First-principles data

Calculations on K₂ZrTe₃ (P2₁/c) with r2SCAN+rVV10 yield an elastic constant C11 of 18.9 GPa, an elastic constant C12 of 16.2 GPa, an elastic constant C13 of 16.0 GPa, an elastic constant C22 of 31.5 GPa, an elastic constant C23 of 9.2 GPa and an elastic constant C33 of 40.4 GPa.
With r2SCAN, we obtain for Ca₂Zn₂As₃ (C2/m) an elastic constant C46 of -5.9 GPa.
With r2SCAN, we obtain for LaScGe2O7 (C2) an elastic constant C46 of 21.2 GPa.
Calculations on Dy(NO₃)₃ (P2₁/c) with r2SCAN+rVV10 yield an elastic constant C46 of -0.5 GPa.
Calculations on MnCo₃Ga₂ (P3̄m1) with r2SCAN yield an elastic constant C11 of 328 GPa, an elastic constant C12 of 110 GPa, an elastic constant C13 of 85.6 GPa, an elastic constant C33 of 360 GPa, an elastic constant C44 of 72.6 GPa and an elastic constant C14 of 47.9 GPa.
With r2SCAN, we obtain for Li2In2GeS6 (Cc) an elastic constant C44 of 16.6 GPa, an elastic constant C55 of 20.2 GPa, an elastic constant C66 of 19.2 GPa, an elastic constant C15 of -4.9 GPa, an elastic constant C25 of -1.4 GPa and an elastic constant C35 of -3.6 GPa.
Calculations on MgMn4Ta4Nb4O24 (P1) with r2SCAN+U yield an elastic constant C11 of 269 GPa, an elastic constant C12 of 99.5 GPa, an elastic constant C13 of 107 GPa, an elastic constant C22 of 211 GPa, an elastic constant C23 of 95.0 GPa and an elastic constant C33 of 204 GPa.
With r2SCAN, we obtain for Pd4AgAu3 (P2/m) an elastic constant C44 of 62.6 GPa, an elastic constant C55 of 63.0 GPa, an elastic constant C66 of 26.6 GPa, an elastic constant C15 of 0.0 GPa, an elastic constant C25 of -0.3 GPa and an elastic constant C35 of -3.6 GPa.
With r2SCAN, we obtain for Mg4IrSn (P-1) an elastic constant C44 of 34.0 GPa, an elastic constant C55 of 6.1 GPa, an elastic constant C66 of 9.7 GPa, an elastic constant C14 of -1.4 GPa, an elastic constant C15 of -9.5 GPa and an elastic constant C16 of 4.4 GPa.
Calculations on La₂Ni₄CuP₃ (P4̄m2) with r2SCAN yield an elastic constant C11 of 226 GPa, an elastic constant C12 of 79.5 GPa, an elastic constant C13 of 108 GPa, an elastic constant C33 of 216 GPa, an elastic constant C44 of 80.2 GPa and an elastic constant C66 of 42.2 GPa.
Calculations on Zr₂NiPtCu₂In₂ (P4̄m2) with r2SCAN yield an elastic constant C11 of 230 GPa, an elastic constant C12 of 78.4 GPa, an elastic constant C13 of 133 GPa, an elastic constant C33 of 183 GPa, an elastic constant C44 of 78.5 GPa and an elastic constant C66 of 27.5 GPa.
With r2SCAN, we obtain for Ni₅Rh₄Ir (C2/m) an elastic constant C11 of 404 GPa, an elastic constant C12 of 183 GPa, an elastic constant C13 of 125 GPa, an elastic constant C22 of 349 GPa, an elastic constant C23 of 189 GPa and an elastic constant C33 of 411 GPa.
Calculations on Ba₂MgGa₄Al₃ (P4̄m2) with r2SCAN yield an elastic constant C11 of 88.7 GPa, an elastic constant C12 of 27.9 GPa, an elastic constant C13 of 35.4 GPa, an elastic constant C33 of 90.2 GPa, an elastic constant C44 of 45.7 GPa and an elastic constant C66 of 39.1 GPa.
Calculations on KHoBeF6 (P21/m) with r2SCAN yield an elastic constant C44 of 49.7 GPa, an elastic constant C55 of 34.1 GPa, an elastic constant C66 of 20.9 GPa, an elastic constant C15 of -4.0 GPa, an elastic constant C25 of 9.1 GPa and an elastic constant C35 of 11.5 GPa.
Calculations on Ni₅O₈ (C2/m) with r2SCAN+U yield an elastic constant C44 of 115 GPa, an elastic constant C55 of 54.9 GPa, an elastic constant C66 of 61.2 GPa, an elastic constant C15 of 44.4 GPa, an elastic constant C25 of 4.2 GPa and an elastic constant C35 of 4.5 GPa.
Calculations on Ti2Pt2GeSi (Pm) with r2SCAN yield an elastic constant C46 of 21.5 GPa.